Q: What does SG4 give for AuBiOS (Cmme)?
A: The near-Fermi-level density of states (DOS, window half-width ≈ 0.4 eV) is 0.049 states/eV per atom.

Task: estimate the GGA-PBEsol result for Ta5Ti3Si8 (Cm).
Answer: near-Fermi-level density of states (DOS, window half-width ≈ 0.4 eV) 0.518 states/eV per atom and mixing enthalpy with respect to Pnma TiSi and Pnma TaSi -20.04 meV/atom